TASK on r2SCAN geometries run on InGaZnO4 (R3m) with Zr on 4% of the Ga sites (4.9×10²⁰ cm⁻³), crystal with Ga and Zn in separate layers, periodic array of neutral dopants, at the undoped r2SCAN lattice, no spin-orbit coupling (remark: not checked against measurements) finished: rigid-band Fermi level above the CBM of the pristine host at the same electron density = 0.714 eV, rigid-band DOS at EF of the host at the same n-type carrier concentration = 1.2e+21 per eV per cm³
LAK on r2SCAN geometries run on InP (F-43m) with Si on 3.12% of the In sites (6.1×10²⁰ cm⁻³), periodic array of neutral dopants, at the undoped r2SCAN+rVV10 lattice, no spin-orbit coupling (remark: not checked against measurements) finished: rigid-band Fermi level above the CBM of the pristine host at the same electron density = 0.819 eV, rigid-band DOS at EF of the host at the same n-type carrier concentration = 5.2e+21 per eV per cm³
TASK on r2SCAN geometries run on InAs (F-43m) with S on 3.12% of the As sites (5.6×10²⁰ cm⁻³), periodic array of neutral dopants, at the undoped r2SCAN+rVV10 lattice, no spin-orbit coupling (remark: not checked against measurements; the sampled k-points may miss some valleys) finished: Fermi level position with respect to the conduction band edge (EF − Ec) = 1.274 eV
HSE06 on r2SCAN geometries run on SnO₂ (tetragonal, P42/mnm) with 2.08% Br occupancy of the O site (1.1×10²¹ cm⁻³), periodic array of neutral dopants, at the undoped r2SCAN lattice, site symmetry m, no spin-orbit coupling (remark: not checked against measurements; another form is close in energy, and other methods may prefer it) finished: Fermi level position with respect to the conduction band edge (EF − Ec) = 1.352 eV
LAK on r2SCAN geometries run on N-doped 4H-SiC (P6₃mc, 1.3×10²¹ cm⁻³, 2.78% of C sites substituted), periodic array of neutral dopants, site beside 4 Si (hexagonal), at the undoped r2SCAN lattice, site symmetry 3m, no spin-orbit coupling (remark: not checked against measurements; another form is close in energy, and other methods may prefer it) finished: EF relative to the CB edge (undoped host, equal number of excess electrons, jellium countercharge) = 0.372 eV
r2SCAN run on rhombohedral InGaZnO₄ (R3m) with Sb substituting for 11.1% of the Zn (1.4×10²¹ dopants per cm³), crystal with Ga and Zn in separate layers, periodic array of neutral dopants, at the undoped r2SCAN lattice, no spin-orbit coupling (remark: not checked against measurements) finished: rigid-band Fermi level above the CBM of the pristine host at the same electron density = 1.338 eV, rigid-band DOS at EF of the host at the same n-type carrier concentration = 2.1e+21 per eV per cm³
r2SCAN run on Ge-substituted GaAs (F-43m, 1.56% Ge occupancy on the Ga site, 3.4×10²⁰ cm⁻³), periodic array of neutral dopants, at the undoped r2SCAN lattice, no spin-orbit coupling (remark: not checked against measurements; the Fermi level is uncertain; the sampled k-points may miss some valleys) finished: Fermi level position with respect to the conduction band edge (EF − Ec) = 0.712 eV
TASK on r2SCAN geometries run on SiGe (F-43m) with Sb on 3.12% of the Si sites (7.3×10²⁰ cm⁻³), ordered alloy, periodic array of neutral dopants, at the undoped r2SCAN lattice, no spin-orbit coupling (remark: not checked against measurements) finished: rigid-band Fermi level above the CBM of the pristine host at the same electron density = 0.237 eV, rigid-band DOS at EF of the host at the same n-type carrier concentration = 4.6e+21 per eV per cm³
HSE06 on r2SCAN geometries run on Zn-site-doped ZnO (P63mc, [B]/([B]+[Zn]) = 6.25%, N_B = 2.6×10²¹ cm⁻³), periodic array of neutral dopants, at the undoped r2SCAN lattice, no spin-orbit coupling (remark: not checked against measurements; the Fermi level is uncertain) finished: Fermi level position with respect to the conduction band edge (EF − Ec) = 1.615 eV
TASK on r2SCAN geometries run on InAs (F-43m) with 6.25% of the In atoms replaced by Sn (1.1×10²¹ cm⁻³), periodic array of neutral dopants, at the undoped r2SCAN+rVV10 lattice, no spin-orbit coupling (remark: not checked against measurements; the sampled k-points may miss some valleys) finished: EF relative to the CB edge (undoped host, equal number of excess electrons, jellium countercharge) = 1.399 eV
TASK on r2SCAN geometries run on InGaZnO4 (R3m) with Ti on 6.25% of the Ga sites (7.7×10²⁰ cm⁻³), crystal with Ga and Zn in separate layers, periodic array of neutral dopants, at the undoped r2SCAN lattice, no spin-orbit coupling (remark: not checked against measurements; dopant states pin the Fermi level, so the carrier count is an estimate) finished: rigid-band Fermi level above the CBM of the pristine host at the same electron density = 0.857 eV, rigid-band DOS at EF of the host at the same n-type carrier concentration = 1.4e+21 per eV per cm³
r2SCAN run on heavily bismuth-doped 3C-SiC (F-43m, doping concentration 3.0×10²¹ cm⁻³, 6.25% C-site substitution), periodic array of neutral dopants, at the undoped r2SCAN lattice, no spin-orbit coupling (remark: not checked against measurements) finished: EF relative to the CB edge (undoped host, equal number of excess electrons, jellium countercharge) = 0.963 eV
TASK on r2SCAN geometries run on In₂O₃ (Ia-3) doped with zirconium to 9.5×10²⁰ cm⁻³ (3.12% of the indium sites), periodic array of neutral dopants, site beside 6 O, at the undoped r2SCAN lattice, site symmetry 2, no spin-orbit coupling (remark: not checked against measurements; another form is close in energy, and other methods may prefer it) finished: rigid-band Fermi level above the CBM of the pristine host at the same electron density = 1.110 eV, rigid-band DOS at EF of the host at the same n-type carrier concentration = 1.6e+21 per eV per cm³
LAK on r2SCAN geometries run on Zn-site-doped ZnO (P63mc, [Mo]/([Mo]+[Zn]) = 6.25%, N_Mo = 2.6×10²¹ cm⁻³), periodic array of neutral dopants, at the undoped r2SCAN lattice, no spin-orbit coupling (remark: not checked against measurements) finished: rigid-band Fermi level above the CBM of the pristine host at the same electron density = 1.737 eV, rigid-band DOS at EF of the host at the same n-type carrier concentration = 3.3e+21 per eV per cm³
LAK on r2SCAN geometries run on rhombohedral InGaZnO₄ (R3m) with Ge substituting for 11.1% of the In (1.4×10²¹ dopants per cm³), crystal with Ga and Zn in separate layers, periodic array of neutral dopants, at the undoped r2SCAN lattice, no spin-orbit coupling (remark: not checked against measurements) finished: Fermi level position with respect to the conduction band edge (EF − Ec) = 1.311 eV
TASK on r2SCAN geometries run on rhombohedral InGaZnO₄ (R3m) with Sn substituting for 11.1% of the Ga (1.4×10²¹ dopants per cm³), crystal with Ga and Zn in separate layers, periodic array of neutral dopants, at the undoped r2SCAN lattice, no spin-orbit coupling (remark: not checked against measurements) finished: Fermi level position with respect to the conduction band edge (EF − Ec) = 1.177 eV
TASK on r2SCAN geometries run on c-Si (Fd-3m) containing 1.5×10²¹ Te atoms per cm³ on lattice sites (3.12 at.%), periodic array of neutral dopants, at the undoped r2SCAN lattice, no spin-orbit coupling (remark: not checked against measurements) finished: rigid-band Fermi level above the CBM of the pristine host at the same electron density = 0.536 eV, rigid-band DOS at EF of the host at the same n-type carrier concentration = 9.9e+21 per eV per cm³
HSE06 on r2SCAN geometries run on SnO₂ (tetragonal, P42/mnm) with 4.17% As occupancy of the Sn site (1.1×10²¹ cm⁻³), periodic array of neutral dopants, at the undoped r2SCAN lattice, no spin-orbit coupling (remark: not checked against measurements) finished: rigid-band Fermi level above the CBM of the pristine host at the same electron density = 1.317 eV, rigid-band DOS at EF of the host at the same n-type carrier concentration = 1.7e+21 per eV per cm³
HSE06 on r2SCAN geometries run on SnO₂:Cl (P42/mnm, 1.56% of O sites, [Cl] = 8.6×10²⁰ cm⁻³), periodic array of neutral dopants, at the undoped r2SCAN lattice, site symmetry mm2, no spin-orbit coupling (remark: not checked against measurements; another form is close in energy, and other methods may prefer it) finished: rigid-band Fermi level above the CBM of the pristine host at the same electron density = 1.130 eV, rigid-band DOS at EF of the host at the same n-type carrier concentration = 1.4e+21 per eV per cm³
HSE06 on r2SCAN geometries run on P-doped 4H-SiC (P6₃mc, 1.3×10²¹ cm⁻³, 2.78% of Si sites substituted), periodic array of neutral dopants, site beside 4 C (quasi-cubic), at the undoped r2SCAN lattice, site symmetry 3m, no spin-orbit coupling (remark: not checked against measurements; another form is close in energy, and other methods may prefer it) finished: EF relative to the CB edge (undoped host, equal number of excess electrons, jellium countercharge) = 0.384 eV
LAK on r2SCAN geometries run on titanium-doped P6₃mc ZnO with 2.08% substitution on the zinc sublattice (8.8×10²⁰ dopant atoms/cm³), periodic array of neutral dopants, at the undoped r2SCAN lattice, no spin-orbit coupling (remark: not checked against measurements) finished: EF relative to the CB edge (undoped host, equal number of excess electrons, jellium countercharge) = 1.442 eV
LAK on r2SCAN geometries run on heavily tellurium-doped 3C-SiC (F-43m, doping concentration 1.8×10²¹ cm⁻³, 3.7% Si-site substitution), periodic array of neutral dopants, at the undoped r2SCAN lattice, site symmetry -43m, no spin-orbit coupling (remark: not checked against measurements; another form is close in energy, and other methods may prefer it; the Fermi level is uncertain) finished: Fermi level position with respect to the conduction band edge (EF − Ec) = 1.004 eV
LAK on r2SCAN geometries run on InGaZnO4 (R3m) with Nb on 6.25% of the Zn sites (7.7×10²⁰ cm⁻³), crystal with Ga and Zn in separate layers, periodic array of neutral dopants, at the undoped r2SCAN lattice, no spin-orbit coupling (remark: not checked against measurements; dopant states pin the Fermi level, so the carrier count is an estimate) finished: rigid-band Fermi level above the CBM of the pristine host at the same electron density = 1.155 eV, rigid-band DOS at EF of the host at the same n-type carrier concentration = 1.8e+21 per eV per cm³
r2SCAN run on N-site-doped GaN (P63mc, [Te]/([Te]+[N]) = 2.78%, N_Te = 1.2×10²¹ cm⁻³), periodic array of neutral dopants, at the undoped r2SCAN lattice, no spin-orbit coupling (remark: not checked against measurements) finished: EF relative to the CB edge (undoped host, equal number of excess electrons, jellium countercharge) = 1.343 eV
r2SCAN run on rhombohedral InGaZnO₄ (R3m) with Nb substituting for 11.1% of the Zn (1.4×10²¹ dopants per cm³), crystal with Ga and Zn in separate layers, periodic array of neutral dopants, at the undoped r2SCAN lattice, no spin-orbit coupling (remark: not checked against measurements) finished: EF relative to the CB edge (undoped host, equal number of excess electrons, jellium countercharge) = 1.344 eV
HSE06 on r2SCAN geometries run on rhombohedral InGaZnO₄ (R3m) with Nb substituting for 11.1% of the In (1.4×10²¹ dopants per cm³), crystal with Ga and Zn in separate layers, periodic array of neutral dopants, at the undoped r2SCAN lattice, site symmetry m, no spin-orbit coupling (remark: not checked against measurements; another form is close in energy, and other methods may prefer it) finished: rigid-band Fermi level above the CBM of the pristine host at the same electron density = 1.329 eV, rigid-band DOS at EF of the host at the same n-type carrier concentration = 2e+21 per eV per cm³
LAK on r2SCAN geometries run on heavily arsenic-doped 3C-SiC (F-43m, doping concentration 3.0×10²¹ cm⁻³, 6.25% C-site substitution), periodic array of neutral dopants, at the undoped r2SCAN lattice, no spin-orbit coupling (remark: not checked against measurements) finished: EF relative to the CB edge (undoped host, equal number of excess electrons, jellium countercharge) = 0.952 eV
HSE06 on r2SCAN geometries run on heavily phosphorus-doped 3C-SiC (F-43m) with 1.56% silicon-site substitution (7.6×10²⁰ cm⁻³), periodic array of neutral dopants, at the undoped r2SCAN lattice, no spin-orbit coupling (remark: not checked against measurements) finished: Fermi level position with respect to the conduction band edge (EF − Ec) = 0.429 eV
r2SCAN run on In2O3 (Ia-3) with F on 4.17% of the O sites (1.9×10²¹ cm⁻³), periodic array of neutral dopants, at the undoped r2SCAN lattice, no spin-orbit coupling (remark: not checked against measurements) finished: rigid-band Fermi level above the CBM of the pristine host at the same electron density = 1.691 eV, rigid-band DOS at EF of the host at the same n-type carrier concentration = 2.4e+21 per eV per cm³
r2SCAN run on GaN (P63mc) with Te on 2.08% of the N sites (9.2×10²⁰ cm⁻³), periodic array of neutral dopants, at the undoped r2SCAN lattice, no spin-orbit coupling (remark: not checked against measurements) finished: rigid-band Fermi level above the CBM of the pristine host at the same electron density = 1.173 eV, rigid-band DOS at EF of the host at the same n-type carrier concentration = 1.7e+21 per eV per cm³
TASK on r2SCAN geometries run on InGaZnO4 (R3m) with Zr on 25% of the Zn sites (3.1×10²¹ cm⁻³), crystal with Ga and Zn in separate layers, periodic array of neutral dopants, at the undoped r2SCAN lattice, no spin-orbit coupling (remark: not checked against measurements; the Fermi level is uncertain) finished: Fermi level position with respect to the conduction band edge (EF − Ec) = 2.464 eV
TASK on r2SCAN geometries run on In₂O₃ (Ia-3) doped with chlorine to 9.5×10²⁰ cm⁻³ (2.08% of the oxygen sites), periodic array of neutral dopants, at the undoped r2SCAN lattice, no spin-orbit coupling (remark: not checked against measurements) finished: rigid-band Fermi level above the CBM of the pristine host at the same electron density = 1.110 eV, rigid-band DOS at EF of the host at the same n-type carrier concentration = 1.6e+21 per eV per cm³